Calculated properties

HgZn3STe3 (space group P3m1) (+1.6% biaxial strain in the (10-10) plane) was studied in PBEsol+U, where its total energy per atom referenced to zero strain equals 3.403 meV per atom and its mean in-plane stress (negative in compression) equals 1.334 GPa.
Heusler FeCo<sub>2</sub>Ge (-1.2% uniaxial strain along [110]) was studied in SevenNet-0 (machine-learned potential), where its total energy per atom referenced to zero strain equals -1.466 meV per atom and its uniaxial stress (+ tensile, − compressive) equals 1.124 GPa.
Within PBEsol, LiAuH2 (space group R-3m) (-3% uniaxial strain along [11-20], other dimensions held) is found to have a total energy per atom referenced to zero strain of 2.460 meV per atom and a uniaxial stress (+ tensile, − compressive) of -2.223 GPa.
β-molybdenum monoboride (-1.6% biaxial strain in the (001) plane) was studied in MACE-MPA-0 (machine-learned potential), where its total energy per atom referenced to zero strain equals 12.22 meV per atom and its mean in-plane stress (negative in compression) equals -12.09 GPa.
CuAlSnSe<sub>4</sub> (space group I-4, No. 82) (-1% biaxial strain in the (001) plane) was studied in PET-OMAD-S (machine-learned potential), where its total energy per atom referenced to zero strain equals 0.761 meV per atom and its mean in-plane stress (negative in compression) equals -0.509 GPa.
LiLuNiSn (space group F-43m) (+2% biaxial strain in the (001) plane) was studied in r2SCAN, where its total energy per atom referenced to zero strain equals 7.253 meV per atom and its mean in-plane stress (negative in compression) equals 3.399 GPa.
Within PBEsol, B-type scandium(III) oxide (+1.5% uniaxial strain along [001]) is found to have a total energy per atom referenced to zero strain of 2.308 meV per atom and a uniaxial stress (+ tensile, − compressive) of 4.471 GPa.
Within EAM (force field), body-centered cubic tungsten (-0.5% uniaxial strain along [111]) is found to have a total energy per atom referenced to zero strain of 0.513 meV per atom and a uniaxial stress (+ tensile, − compressive) of -2.154 GPa.
Within MACE-MPA-0 (machine-learned potential), scheelite-type calcium molybdate (space group I4<sub>1</sub>/a, No. 88) (+2% uniaxial strain along [001]) is found to have a total energy per atom referenced to zero strain of 1.476 meV per atom and a uniaxial stress (+ tensile, − compressive) of 1.695 GPa.
alpha-zinc pyrovanadate (space group C2/c, No. 15) (+2% biaxial strain in the (001) plane) was studied in r2SCAN, where its total energy per atom referenced to zero strain equals 3.229 meV per atom and its mean in-plane stress (negative in compression) equals 1.991 GPa.
Within r2SCAN, Rb2AuCl (space group Cmcm) (+1.2% uniaxial strain along [010]) is found to have a total energy per atom referenced to zero strain of 0.387 meV per atom and a uniaxial stress (+ tensile, − compressive) of 0.279 GPa.
Within PET-OMat-S (machine-learned potential), CdBe<sub>4</sub>S<sub>2</sub>Se<sub>3</sub> (space group Imm2, No. 44) (+3% uniaxial strain along [010]) is found to have a total energy per atom referenced to zero strain of 5.341 meV per atom and a uniaxial stress (+ tensile, − compressive) of 3.065 GPa.
cubic perovskite potassium tantalum oxide (+2.4% shear strain between [110] and [001]) was studied in PET-OMAD-S (machine-learned potential), where its total energy per atom referenced to zero strain equals 2.110 meV per atom and its shearing stress (τ) equals 2.235 GPa.
Within r2SCAN, stishovite (silicon dioxide) (space group P4<sub>2</sub>/mnm, No. 136) (-2% uniaxial strain along [100]) is found to have a total energy per atom referenced to zero strain of 3.670 meV per atom and a uniaxial stress (+ tensile, − compressive) of -7.170 GPa.
Hf<sub>2</sub>PtS<sub>5</sub>Se (space group P3m1, No. 156) (-1% uniaxial strain along [1-100]) was studied in r²SCAN+D3(BJ), where its total energy per atom referenced to zero strain equals 1.029 meV per atom and its uniaxial stress (+ tensile, − compressive) equals -1.528 GPa.
half-Heusler HfPtGe (space group F-43m, No. 216) (+3.6% uniaxial strain along [001], other dimensions held) was studied in PET-OMAD-S (machine-learned potential), where its total energy per atom referenced to zero strain equals 15.29 meV per atom and its uniaxial stress (+ tensile, − compressive) equals 6.946 GPa.
Cd<sub>2</sub>Zn<sub>4</sub>S<sub>3</sub>Se<sub>3</sub> (space group P3m1, No. 156) (+0.5% biaxial strain in the (10-10) plane) was studied in PBEsol, where its total energy per atom referenced to zero strain equals 0.379 meV per atom and its mean in-plane stress (negative in compression) equals 0.541 GPa.
Within PET-MAD-S 1.6 (machine-learned potential), Ge<sub>4</sub>RuP<sub>4</sub> (space group P1, No. 1) (-3% biaxial strain in the (001) plane) is found to have a total energy per atom referenced to zero strain of 20.57 meV per atom and a mean in-plane stress (negative in compression) of -6.225 GPa.
CdZn<sub>2</sub>SeTe<sub>2</sub> (space group P2, No. 3) (-1.2% uniaxial strain along [010]) was studied in SCAN+rVV10, where its total energy per atom referenced to zero strain equals 0.945 meV per atom and its uniaxial stress (+ tensile, − compressive) equals -0.830 GPa.
Within GFN1-xTB (tight binding), Pb2SeTe (space group P4/nmm) (+0.8% biaxial strain in the (001) plane) is found to have a total energy per atom referenced to zero strain of 3.230 meV per atom and a mean in-plane stress (negative in compression) of 2.231 GPa.
SrMg<sub>2</sub>P<sub>2</sub> (space group P-3m1, No. 164) (+0.8% uniaxial strain along [0001]) was studied in PBEsol, where its total energy per atom referenced to zero strain equals 0.390 meV per atom and its uniaxial stress (+ tensile, − compressive) equals 0.718 GPa.
TeSe<sub>2</sub> (space group R-3m, No. 166) (+2% biaxial strain in the (0001) plane) was studied in CHGNet 0.3.0+D3(BJ) (machine-learned potential) (remark: doubtful: it relaxed to a cell whose proportions differ from the given one's by over 8%), where its total energy per atom referenced to zero strain equals 1.498 meV per atom and its mean in-plane stress (negative in compression) equals 0.383 GPa.
RbLaIn2Cl6 (space group R3) (-0.8% biaxial strain in the (10-10) plane) was studied in PET-OMat-S (machine-learned potential), where its total energy per atom referenced to zero strain equals 0.158 meV per atom and its mean in-plane stress (negative in compression) equals -0.083 GPa.
In3GaSbAs3 (space group Amm2) (+1.2% biaxial strain in the (100) plane) was studied in SevenNet-0 (machine-learned potential), where its total energy per atom referenced to zero strain equals 1.881 meV per atom and its mean in-plane stress (negative in compression) equals 0.837 GPa.
InGa<sub>2</sub>AlSb<sub>2</sub>As<sub>2</sub> (space group Cm, No. 8) (-3% uniaxial strain along [001]) was studied in LDA, where its total energy per atom referenced to zero strain equals 6.769 meV per atom and its uniaxial stress (+ tensile, − compressive) equals -2.706 GPa.
Within r²SCAN+rVV10, delafossite CuAlO2 (space group R-3m) (+1% biaxial strain in the (10-10) plane) is found to have a total energy per atom referenced to zero strain of 3.062 meV per atom and a mean in-plane stress (negative in compression) of 4.904 GPa.
BaLaAgS<sub>3</sub> (space group Cmcm, No. 63) (+3% uniaxial strain along [001]) was studied in PBEsol+D3(BJ), where its total energy per atom referenced to zero strain equals 5.457 meV per atom and its uniaxial stress (+ tensile, − compressive) equals 2.459 GPa.
Within r2SCAN, In2PAs (space group R3m) (+1% biaxial strain in the (0001) plane) is found to have a total energy per atom referenced to zero strain of 2.205 meV per atom and a mean in-plane stress (negative in compression) of 1.284 GPa.
Within PET-OMAD-S (machine-learned potential), MgZr3N (space group Pmmm) (-2.4% uniaxial strain along [100]) is found to have a total energy per atom referenced to zero strain of 5.294 meV per atom and a uniaxial stress (+ tensile, − compressive) of -3.800 GPa.
Cd<sub>3</sub>HgS<sub>2</sub>Se<sub>2</sub> (space group R3m, No. 160) (+3.38% shear strain between [0001] and [11-20]) was studied in LDA, where its total energy per atom referenced to zero strain equals 1.328 meV per atom and its shearing stress (τ) equals 0.483 GPa.
calcium metagermanate perovskite (space group Pnma, No. 62) (+1% uniaxial strain along [001], other dimensions held) was studied in r²SCAN+D3(BJ), where its total energy per atom referenced to zero strain equals 1.123 meV per atom and its uniaxial stress (+ tensile, − compressive) equals 3.489 GPa.
Ga<sub>3</sub>AlPAs<sub>3</sub> (space group Amm2, No. 38) (+1.5% biaxial strain in the (001) plane) was studied in MS-B86bl, where its total energy per atom referenced to zero strain equals 4.351 meV per atom and its mean in-plane stress (negative in compression) equals 1.940 GPa.